Ba4CuRe2O12 (C2/m, #12)
functional: r²SCAN+U
opposite-spin valence band edge below the VBM: 0.01 eV
opposite-spin CBM relative to the overall CBM: 0.20 eV

spinel CuCr2S4
functional: r²SCAN + spin-orbit coupling
local orbital moment on Cu for spin quantisation along the a axis: 0.018 μB
local orbital moment on Cr for spin quantisation along the a axis: -0.019 μB

Sc5Au2In4 (Pbam, #55)
functional: DFT-r2SCAN
occupation n_5p per In atom: 2.5
occupied In 5p band center relative to the Fermi level: -2.67 eV

Na3Sc2MoO6 (C2/m, #12)
functional: r²SCAN+U
average QTAIM atomic volume of Na: 7.8 Å3
average QTAIM atomic volume of Sc: 8.3 Å3
average QTAIM atomic volume of Mo: 12.9 Å3
average QTAIM atomic volume of O: 14.5 Å3

Sr4MnRuO8 (Cmmm, #65)
functional: r²SCAN+U
elastic tensor component C44: 64.5 GPa
elastic tensor component C55: 19.1 GPa
elastic tensor component C66: 64.9 GPa

LaY4Te5 (Immm, #71)
functional: r²SCAN+rVV10
Vzz at the La nucleus: -5.01 ×10²¹ V/m²
EFG asymmetry parameter η at the La site: 0.11
absolute value of eQV_zz/h at the lanthanum nucleus: 24.9 MHz
maximum lanthanum nuclear quadrupole resonance (NQR) frequency: 5.34 MHz

Sr2Pd6SiB (R-3m, #166)
functional: DFT-r2SCAN
worst-axis resistivity scaling figure of merit ρ0 × λ: 24.1 ×10⁻¹⁶ Ω m²

BaEuSiS4 (P21/m)
functional: r²SCAN+rVV10
Js: 0.47 T

C6O3N6 (P63/m)
functional: r²SCAN+rVV10 shifted to the HSE06 gap
n(0): 1.94
clamped-ion dielectric permittivity ε(∞): 3.77
n(589 nm): 2.04
birefringence Δn at long wavelengths: 0.726
optical anisotropy Δn (589 nm): 0.844
Abbe value: 12

Zr4Pt2O (I4/mmm)
functional: DFT-r2SCAN
worst-axis resistivity scaling figure of merit ρ0 × λ: 57.1 ×10⁻¹⁶ Ω m²

Na2Ca2F7 (P-4m2, #115)
functional: DFT-r2SCAN
mean atomic volume: 14 Å³ per atom

K2TlCu2Cl6 (C2/m, #12)
functional: r²SCAN+U+rVV10
average QTAIM atomic volume of K: 22.6 Å3
average QTAIM atomic volume of Tl: 32.4 Å3
average QTAIM atomic volume of Cu: 15.1 Å3
average QTAIM atomic volume of Cl: 33.1 Å3

Mn2GeC (P6_3/mmc, #194)
functional: DFT-r2SCAN
D(EF): 0.12 per eV per atom

C7H7Cl5Ru (P-1, #2)
functional: r²SCAN+rVV10
Vzz at the Ru nucleus: 8.62 ×10²¹ V/m²
EFG asymmetry parameter η at the Ru site: 0.98
absolute value of eQV_zz/h at the ruthenium nucleus: 95.9 MHz
maximum ruthenium nuclear quadrupole resonance (NQR) frequency: 25.5 MHz

FrPaF6 (R-3, #148)
functional: DFT-r2SCAN
Pa–F nearest-neighbor distance: 2.10 Å
Fr–F nearest-neighbor distance: 3.17 Å

C10H10Cl6CoN2 (P-1, #2)
functional: r²SCAN+rVV10
occupation n_2p per N atom: 2.8
nitrogen 2p band centre (filled states only, valence band top at zero): -7.55 eV
occupation n_1s per H atom: 0.6
hydrogen 1s band centre (filled states only, valence band top at zero): -7.24 eV
occupation n_3d per Co atom: 7.3
cobalt 3d band centre (filled states only, valence band top at zero): -2.09 eV

FePt2 (I4/mmm, #139)
functional: DFT-r2SCAN
Js: 1.05 T
degree of spin polarisation at the Fermi energy: -41 %

CaSbTe2F (P4/nmm, #129)
functional: r²SCAN+rVV10
occupation n_5s per Sb atom: 1.9
occupied Sb 5s band center relative to the Fermi level: -9.38 eV
occupation n_5p per Sb atom: 2.7
occupied Sb 5p band center relative to the Fermi level: -3.96 eV
occupation n_5s per Te atom: 1.8
occupied Te 5s band center relative to the Fermi level: -11.14 eV

Sr4IrO6 (R-3c, #167)
functional: DFT-HSE06
maximum absolute local magnetic moment on Ir (atomic-sphere integration): 0.52 μB

WPt5 (P-62m, #189)
functional: DFT-r2SCAN
occupation n_5d per W atom: 4.7
occupied W 5d band center relative to the Fermi level: -3.69 eV
occupation n_5d per Pt atom: 8.9
occupied Pt 5d band center relative to the Fermi level: -3.84 eV

AgFeO3 (R-3, #148)
functional: DFT-HSE06
computed band gap: 0.4 eV

C8H9BrN2O (P2_1, #4)
functional: r²SCAN+rVV10
average QTAIM atomic volume of C: 9.9 Å3
average QTAIM atomic volume of H: 5.2 Å3
average QTAIM atomic volume of O: 16.6 Å3
average QTAIM atomic volume of N: 14.3 Å3
average QTAIM atomic volume of Br: 33.3 Å3

Ti5Fe4In (P4/mmm, #123)
functional: DFT-r2SCAN
imaginary dielectric function ε2 (interband only) at 0.5 eV: 54
imaginary dielectric function ε2 (interband only) at 0.75 eV: 36
imaginary dielectric function ε2 (interband only) at 1 eV: 29
imaginary dielectric function ε2 (interband only) at 1.25 eV: 27
imaginary dielectric function ε2 (interband only) at 1.5 eV: 25
imaginary dielectric function ε2 (interband only) at 2 eV: 20

Ba2Fe(HP2O7)(P2O7) (P1, #1)
functional: r²SCAN+U
hole eff. mass (17° from c): 6.8 m₀
m* of holes at 26° from the normal to (100): 8.2 m₀

Rb2Na(CO3)2 (R-3m, #166)
functional: DFT-HSE06
computed band gap: 0.0 eV

La4MnSi3O13 (P6_3, #173)
functional: r²SCAN+U shifted to the HSE06 gap
refractive index at 589 nm (E ⊥ c): 1.88
refractive index at 589 nm for light polarized along c: 1.87

RbEuPS4 (P2_1/m, #11)
functional: r²SCAN+rVV10
mean Bader charge on rubidium atoms: 0.84 e
mean Bader charge on europium atoms: 1.52 e
mean Bader charge on phosphorus atoms: 1.58 e
mean Bader charge on sulfur atoms: -0.99 e

RbYS2 (R-3m, #166)
functional: r²SCAN+rVV10
density-of-states mass of conduction electrons: 1.4 m₀
effective density of states in the conduction band at 300 K: 4.1e+19 cm⁻³
gap to the next-higher conduction band: 2.54 eV
valence-band hole effective mass: 0.90 m₀
hole DOS effective mass: 1.8 m₀
effective valence band density of states (300 K): 6.2e+19 cm⁻³

Ni8P (I4/mmm)
functional: DFT-r2SCAN
ε1 at 633 nm: -13
imaginary relative permittivity (2nk) at 633 nm: 22

Gd3Pd6Sb5 (Pmmn, #59)
functional: DFT-r2SCAN
Pd–Sb nearest-neighbor distance: 2.59 Å
Gd–Pd nearest-neighbor distance: 3.25 Å
Gd–Sb nearest-neighbor distance: 3.26 Å

Co3RhPd (Cmcm)
functional: DFT-r2SCAN
ħω_p: 4.62 eV
√⟨v_F²⟩: 3.62 ×10⁵ m/s
ρλ: 11.3 ×10⁻¹⁶ Ω m²
minimum plasma frequency: 4.19 eV
highest plasma frequency ωp in any direction: 5.19 eV
electrical resistivity times electron mean free path (ρ·λ) for transport along the best axis: 8.83 ×10⁻¹⁶ Ω m²

CuGaSnS4 (I-4, #82)
functional: DFT-r2SCAN
compression modulus: 45 GPa